Compound, Case, Theory, Remark, In 1s BE shift (initial state only) vs. mean In BE of the defect-free film [eV], "In 1s binding energy shift without final-state effects, relative to the same atom in the absence of the defect [eV]"
"indium gallium oxide (amorphous, 1 In per 2 Ga)", "In atom (bonded to 6 O; 3.98 Å from the defect) at interstitial H (charge -1; as a hydroxyl; nearest metals In at 2.5 Å, In at 2.5 Å, Ga at 2.5 Å, Ga at 2.6 Å and In at 2.6 Å)", DFT-r2SCAN, "not checked against measurements; a learned potential made the glass; metals trap two of the electrons, and in HSE06 such forms are almost never as stable as charge +1; without the cell's charged background, about 0.2 eV higher per unit of positive charge; with the core hole its sign may differ", -0.28, -0.07
amorphous InGaZnO4 quenched at 3 K/ps, "In atom (bonded to 6 O; to 7 O without the defect; 2.69 Å from the defect) at an O vacancy (charge +2; the missing O was bonded to 2 In and 1 Ga; nearest metals In at 2.0 Å, Ga at 2.1 Å, Ga at 2.5 Å, In at 2.7 Å and Ga at 3.3 Å)", DFT-r2SCAN, "not checked against measurements; a learned potential made the glass; without the cell's charged background, about 0.2 eV higher per unit of positive charge; with the core hole its sign may differ", 0.44, -0.04